Task: estimate the DFT-PBEsol result for Co₂Ag₂Cu₃ (100) (space group C2/m) (8.5 Å thick layer).
Answer: surface energy 2.22 J/m²

Task: estimate the hybrid DFT (HSE06) result for Nb₄AgSnC₂ (112̄0) (space group P6̄m2) (7.9 Å thick layer) (remark: doubtful: it includes the strain energy of another functional's geometry).
Answer: surface energy 2.20 J/m²

Q: What does hybrid DFT (HSE06) give for CsScS₂ (112̄0) (space group R3m) (13.4 Å thick layer)?
A: The surface energy is 0.35 J/m².

Task: estimate the DFT (r2SCAN) result for V₃WCr (001) (space group C2/m) (5.8 Å thick layer).
Answer: surface energy 3.20 J/m²